First-principles data

At the transition-state theory on rev-vdW-DF2//r²SCAN+rVV10 (no better than guessing on published processes) level, the initial uptake of bis(ethylcyclopentadienyl)ruthenium after the inhibitor butyltrihydroxysilane (100 Pa; a layer with a one-molecule gap in each cell wherever it stays) on bare TiN(100) surface relative to an amorphous Si₃N₄ surface with NH₂ and NH densities of 4.3 and 4.3 nm⁻² (gas-phase precursor at a pressure of 10 Pa) (remark: this method missed its lab check on sticking probabilities; first steps on ideal surfaces, not a film's selectivity; one patch of a glass that a learned potential made; the slab has a lower form; this approach missed its lab check on selectivity; uptake on Si3N4 may be too high; uptake on TiN(100) may be too low) shows a log10 of the uptake rate on TiN(100) over that on Si3N4 (250 °C) of -41.2 and a log10 of the uptake rate on TiN(100) over that on Si3N4 (350 °C) of -35.3.
According to r²SCAN, an O atom (bonded to 4 In; to 3 In without the defect; 3.19 Å from the defect) at interstitial H (charge -1; as a hydroxyl; nearest metals Ga at 2.4 Å, In at 2.5 Å, In at 2.7 Å, In at 2.9 Å and In at 3.1 Å) in amorphous InGaZnO₄ (a-InGaZnO₄) (remark: such values missed their lab check; a learned potential made the glass; metals trap two of the electrons, and in HSE06 such forms are almost never as stable as charge +1; includes a lasting rearrangement of the glass) has a quadrupole coupling C_Q of ¹⁷O of 3.81 MHz and a field-gradient asymmetry η of 0.18.
According to ωB97M(2)//PBE0-D3(BJ), the gas-phase reaction [La(OMe)3]2 → 2 La(OMe)3 (remark: not checked against measurements) has a dissociation enthalpy at 298 K of 214.1 kJ/mol.
According to r²SCAN, N on O's site in amorphous In-Zn oxide (In:Zn = 1:5) (at an O site originally bonded to Zn at 1.93 Å, Zn at 1.99 Å, Zn at 2.04 Å, Zn at 2.07 Å) (remark: a learned potential made the glass; not checked against measurements, and a related check on crystals missed; one site in one model; in a larger cell the conduction band may take its electrons) has a reaction energy of filling the O vacancy (negative if favourable) (from ½N2, charge 0 when empty and -1 when filled, Fermi level at the conduction band minimum) of 0.88 eV and a reaction energy of filling the O vacancy (negative if favourable) (from ½N2, charge +2 when empty and -1 when filled, Fermi level at the conduction band minimum) of 2.11 eV.
According to B2GP-PLYP-D3(BJ)//ωB97X-D3(BJ), gaseous Rh(CO)(CNMe)⁺ (singlet, cation of: carbonyl(methyl isocyanide)rhodium) (remark: a ground state's spin is unsure) has an electronic energy of the triplet relative to the singlet of 0.10 eV.
At the HSE level, trivalent Si center back-bonded to two Si atoms and one O atom near the Si(001)/HfO₂ interface (depth 0.5 Å in the Si, upper (001) face against HfO₂, interface 1) (remark: one site in one model; this method failed its lab check) shows a vertical level above valence band of Si (charge +1 to 0) of 0.78 eV, a relaxation energy after the vertical transition (charge +1 to 0) of 0.49 eV, a vertical level above valence band of Si (charge 0 to +1) of -0.08 eV, a relaxation energy after the vertical transition (charge 0 to +1) of 0.37 eV and a mass-weighted displacement ΔQ between the charge states (+1/0) of 3.7 amu^½ Å.
According to HSE, As on O's site in alpha-Al2O3 in R-3c (in its lowest form at each charge) (remark: not checked against measurements) has a relaxation volume (charge 0) of 19.6 Å³.
At the r²SCAN+rVV10 level, HfCp2Cl2 adsorbed on α-cristobalite SiO2(101) with 4.9 single silanols per nm² (molecular adsorption, coverage 0.61 nm⁻²) shows a net Bader charge on the adsorbate of 0.06 e and a vacuum level shift on adsorption of -0.22 eV.
According to HSE06-D3(BJ)//r²SCAN+rVV10, methoxo(methyl)bis(methylcyclopentadienyl)hafnium adsorbed on a full inhibitor layer of acetic acid (bound by AcOH + NH2* → C2H3O2* + NH3; 4.3 per nm²), less one molecule per cell, on amorphous Si₃N₄ surface with 4.3 NH₂ nm⁻² and 4.3 NH nm⁻² (1.16 nm² surface unit cell) (remark: not checked against measurements; one patch of a glass that a learned potential made; the slab has a lower form) has a molecular adsorption energy (negative if bound) of -1.11 eV.
At the r²SCAN level, the point defect Cu_{Hf} in baddeleyite-type HfO₂ shows a Bader charge of the Cu atom (defect charge +3) of 1.33 e, a Bader charge of the Cu atom (defect charge +2) of 1.37 e, a Bader charge of the Cu atom (defect charge +1) of 1.33 e, a Bader charge of the Cu atom (defect charge -2) of 1.21 e and a Bader charge of the Cu atom (defect charge -3) of 0.77 e.
According to PBEsol ΔSCF on HSE06 geometries, a Si atom (bonded to 1 H at 1.43 Å and 3 N at 1.69 to 1.73 Å; 5.6 Å into the amorphous Si3N4 from the interface) in a stack of SiO2 on Si3N4 (model 2) (remark: atoms' shifts narrowly missed their lab check; one small model of the interface; the frozen core made Si's shifts 12% too large in test molecules) has a core-level Si 2p binding-energy shift (relative to the mean line inside the amorphous Si3N4) of -0.70 eV, an initial-state part of the Si 2p shift (relative to the mean line inside the amorphous Si3N4) of -0.79 eV and a final-state (screening) part of the Si 2p shift (relative to the mean line inside the amorphous Si3N4) of 0.09 eV.
At the r²SCAN level, H interstitial near the amorphous Al₂O₃/amorphous In₃GaZn₂O₈ interface (amorphous Al₂O₃ layer, 3.2 Å away from interface 1, bonded to 1 oxygen when the charge is +1 and to 3 aluminum when it is -1, Fermi level at the top of the valence band of amorphous In₃GaZn₂O₈, with respect to H₂ molecules) (remark: one site in one model; not checked against measurements) shows a formation energy (charge +1) of -1.84 eV, a formation energy (charge 0) of 2.43 eV and a formation energy (charge -1) of 3.88 eV.